{"formula": "*CHCHCH → *CHCHC + *H over Rh(100)", "xc": "harmonic transition-state theory on optB88-vdW//rev-vdW-DF2", "remark": "the same calculation in rev-vdW-DF2 missed its lab check on barriers", "log10(kf/s⁻¹) at 200 °C": 4.2, "log10(kf/s⁻¹) at 300 °C": 5.8, "log10(kf/s⁻¹) at 400 °C": 6.9, "log10(k_rev/s⁻¹) at 300 °C, per site at unit coverages": 7.4}
{"formula": "CCCH₂CH₂CO/Ir(100) adsorption system", "xc": "optB88-vdW//rev-vdW-DF2", "remark": "the same calculation in rev-vdW-DF2 missed its lab check", "formation energy referenced to gas-phase CH₄, H₂O and H₂ [eV]": 4.00}
{"formula": "bare Ge(100), with buckled dimers (p(2×2))", "case": "band of the twist of CH2 bonded to C and N (mixed with the rock of CH3 bonded to C; 4 modes per cell) at the reacting site after the step Hf(NEtMe)4 → Hf(NEtMe)3* + NEtMe*, 1.3 nm² cell", "xc": "r²SCAN+rVV10", "remark": "the product may have lower forms", "harmonic vibrational frequency (intensity-weighted average) [cm⁻¹]": 1319}
{"formula": "Si4O5N2 on Si(001)", "case": "Si atom (bonded to 1 O at 1.68 Å and 3 Si at 2.33 to 2.44 Å; bonded to the added O; 0.9 Å into the Si from the interface) at a Si dangling bond (backed by three Si, a model of the Pb1 centre) with added O (charge +1; 0.5 Å into the Si from the interface) in a stack", "xc": "HSE06", "remark": "one small model of the interface", "q_IAO(Si) in the ground state [e]": 0.51}
{"formula": "wurtzite AlN alloyed with In and Gd at 8.33% and 8.33% of the cation sites, respectively", "case": "zero pressure, one Al₄₀In₄Gd₄N₄₈ SQS", "xc": "HSE06", "remark": "the same calculation in r2SCAN+rVV10 missed its lab check", "ε∞ (E ⊥ c)": 4.59, "high-frequency dielectric constant parallel to the c axis": 4.73}
{"formula": "ordered Ga₀.₇₅Al₀.₂₅P", "sg": "No. 215", "case": "silicon-on-aluminum substitution (Si_Al), chemically ordered alloy, growth conditions giving the lowest formation energy, Δμ(Si) = 0 eV, Δμ(Al) = -1.13 eV with respect to elemental Si and Al", "xc": "r²SCAN with HSE06 band edges", "remark": "not checked against measurements", "defect formation energy at the valence band maximum (q = +1) [eV]": -1.03, "defect formation energy at the valence band maximum (q = -1) [eV]": 3.93, "defect formation enthalpy with the Fermi energy at midgap [eV]": 0.12}
{"formula": "CuAl2", "sg": "I4/mcm", "case": "randomly placed Zn atoms on Al sites, 24.8 per 100 lattice sites, or 37% of the Al sites", "xc": "PBEsol", "ρ [g/cm^3]": 5.71, "volume dilatation referred to a perfect lattice of as many sites (uncertain by no less than 0.5 percentage points) [%]": -2.2}
{"formula": "baddeleyite-type HfO₂", "case": "sulfur–titanium defect pair (S_O–Ti_Hf), charge +1, spin 1/2, on the O site with 3 Hf at a mean 2.08 Å, about C1 symmetry, nucleus: Hf with 6 O at 2.07 to 2.19 Å and 1 S at 2.49 Å, 2.49 Å from the atom with the most spin", "xc": "r²SCAN on HSE06 geometries", "remark": "this charge is never the stable one; the isotropic part lacks core polarization", "¹⁷⁷Hf isotropic hyperfine parameter a_iso [MHz]": -14.6, "¹⁷⁷Hf dipolar HFC A_dip (A∥ = A_iso + 2A_dip) [MHz]": -0.82}
{"formula": "Zn₂SiO₄ (amorphous)", "case": "reaction Si-O + HCl → Si-Cl + H-O of one molecule with one Si-O bond, at a 1.61 Å scissile bond chosen as representative, where the attacked silicon has 4 O ligands and the leaving oxygen binds 1 Si and 2 Zn at 108° and 143° to the bond", "xc": "r²SCAN+rVV10", "remark": "this method missed its lab check on reaction energies; a learned potential made the glass; other bonds change too; the search is unsure in glasses with a metal; the molecule falls apart with no barrier; the attacked bond doesn't fully break; includes a lasting rearrangement of the glass", "ΔEr with respect to the isolated gas molecule and the empty glass host (exothermic if < 0) [eV]": 0.89}
{"formula": "ordered GeSe₀.₂₅S₀.₇₅", "sg": "No. 2", "case": "interstitial titanium atom (Tiᵢ), atomically ordered alloy", "xc": "r²SCAN+rVV10", "remark": "the spin is unsure; a lower state may be missing; this charge state isn't settled", "μ_Ti in the PAW sphere at defect charge state q = +3 [Bohr magnetons]": 0.77, "μ_Ti in the PAW sphere at defect charge state q = -1 [Bohr magnetons]": 0.70, "μ_Ti in the PAW sphere at defect charge state q = -2 [Bohr magnetons]": 1.16}
{"formula": "reactant-side complex (gas-phase protolysis, Ti(OH)F₃ + H₂O → Ti(OH)₂F₂ + HF)", "case": "multiplicity = 1", "xc": "r²SCAN-D4//ωB97X-D3(BJ)", "remark": "not checked against measurements", "ΔH(298 K) relative to separated reactants [kJ mol⁻¹]": -46.2}
{"formula": "gaseous ZrPh(OMe)3", "case": "name: trimethoxo(phenyl)zirconium", "xc": "ωB97M-V//ωB97X-D3(BJ)", "remark": "the ion is at best metastable", "Zr(4d) character of the attached electron's orbital at the anion's equilibrium geometry [%]": 64, "Zr(5s) character of the attached electron's orbital at the anion's equilibrium geometry [%]": 22, "C(2p) character of the attached electron's orbital at the anion's equilibrium geometry [%]": 6, "RMS radius of the excess-electron orbital in the relaxed anion [Å]": 2.1}